| Formula | System | Method | Remark | log10 of the reactive sticking coefficient at 300 °C, neglecting site blocking by the layer |
|---|---|---|---|---|
| the reaction MoOCl4* → MoOCl3* + Cl* on Mo(110) precovered with 3.6 C2H5 per nm² | 1.12 nm² cell | harmonic transition-state theory on r2SCAN+rVV10//rev-vdW-DF2 | the same calculation in rev-vdW-DF2 missed its lab check on clean surfaces' barriers; the layer rearranges into a higher form than its reference, and a lower one may exist; may be too fast, as any rise to the separated fragments isn't counted | 0.0 |
| the reaction Ru(PhEt)(chd)* → Ru(cyclo[CH2CHCHCHCHCH])(PhEt)* + H* on Ru(0001) precovered with 5.0 O per nm² | 1.59 nm² cell, PhEt: ethylbenzene, chd: 1,3-cyclohexadiene | harmonic transition-state theory on rev-vdW-DF2 | this method missed its lab check on clean surfaces' barriers; any barrier to entering the layer is left out; may be too fast, as any rise to the separated fragments isn't counted | -1.1 |